With r2SCAN meta-GGA, we obtain for AgCu₃ (No. 63) a formation energy of 0.10 eV per atom.

Calculations on IrCuCa₂O₆ (No. 2) with r2SCAN+U yield a formation energy of -1.91 eV per atom.

Calculations on MnSbO₄ (No. 109) with r2SCAN+U yield a formation energy of -1.82 eV per atom.

With r2SCAN meta-GGA, we obtain for RhCoLa₃ (No. 11) a formation energy of -0.31 eV per atom.

With r2SCAN+U+rVV10, we obtain for C₃H₈MnN₂O₆ (No. 33) a formation energy of -0.86 eV per atom.

Calculations on MnAg4Au4 (I4/mmm) with r2SCAN meta-GGA yield a formation energy of -0.08 eV per atom.

With r2SCAN meta-GGA, we obtain for Ir₆CoV₃ (No. 11) a formation energy of -0.46 eV per atom.

With r2SCAN+U, we obtain for HgMn4Cl8 (C2/m) a formation energy of -1.49 eV per atom.

Calculations on C₁₉H₁₇NS₂ (No. 2) with r2SCAN+rVV10 yield a formation energy of 0.01 eV per atom.

Calculations on NiMgGe₂O₆ (No. 15) with r2SCAN+U yield a formation energy of -2.05 eV per atom.

With r2SCAN meta-GGA, we obtain for AlZn₃Pd₃ (No. 166) a formation energy of -0.54 eV per atom.

Calculations on CrYSr₃O₆ (No. 167) with r2SCAN+U yield a formation energy of -3.16 eV per atom.

Calculations on HgErCsS₃ (No. 63) with r2SCAN+rVV10 yield a formation energy of -1.53 eV per atom.

With r2SCAN+rVV10, we obtain for YHoRb₂Se₄ (No. 10) a formation energy of -2.04 eV per atom.

Calculations on Zn₂Ni₃Fe (No. 123) with r2SCAN meta-GGA yield a formation energy of -0.18 eV per atom.

Calculations on Ga₂NiTi₂ (No. 127) with r2SCAN meta-GGA yield a formation energy of -0.47 eV per atom.

With r2SCAN+rVV10, we obtain for GeCl₂ (No. 15) a formation energy of -0.92 eV per atom.

Calculations on OsPbTl₂O₆ (No. 148) with r2SCAN meta-GGA yield a formation energy of -1.01 eV per atom.

Calculations on CoNaK₂F₆ (No. 71) with r2SCAN+U yield a formation energy of -2.78 eV per atom.

Calculations on InAg₂NaF₈ (No. 97) with r2SCAN meta-GGA yield a formation energy of -2.11 eV per atom.

With r2SCAN meta-GGA, we obtain for AgCaSr (No. 63) a formation energy of -0.14 eV per atom.

With r2SCAN meta-GGA, we obtain for PdIr₃Hf₄ (No. 6) a formation energy of -0.95 eV per atom.

With r2SCAN+rVV10, we obtain for TiMnS₄ (No. 10) a formation energy of -1.12 eV per atom.

With r2SCAN meta-GGA, we obtain for YSc2ZrN4 (P2/m) a formation energy of -2.06 eV per atom.

Calculations on RhPd5Pt4 (C2/m) with r2SCAN meta-GGA yield a formation energy of -0.03 eV per atom.

With r2SCAN meta-GGA, we obtain for Mg3Pd2Ga4 (C2/m) a formation energy of -0.43 eV per atom.

With r2SCAN meta-GGA, we obtain for TiMgY₂N (No. 123) a formation energy of -0.79 eV per atom.

With r2SCAN meta-GGA, we obtain for FeNb₂B₂ (No. 71) a formation energy of -0.61 eV per atom.

With r2SCAN meta-GGA, we obtain for FeYBC (No. 129) a formation energy of -0.40 eV per atom.

With r2SCAN meta-GGA, we obtain for AuNaF₅ (No. 2) a formation energy of -1.73 eV per atom.

Calculations on AuCoZr₄ (No. 124) with r2SCAN meta-GGA yield a formation energy of -0.29 eV per atom.

With r2SCAN meta-GGA, we obtain for Pb₃Cs₂F₈ (No. 12) a formation energy of -2.60 eV per atom.